We ran DFT-r2SCAN on MnGaAl2 (space group P42/mnm) and found that its G is 70 GPa and its E is 168 GPa.

When As4Te3 (space group R-3m) is calculated with r²SCAN+rVV10, the G is 29 GPa and the E is 72 GPa.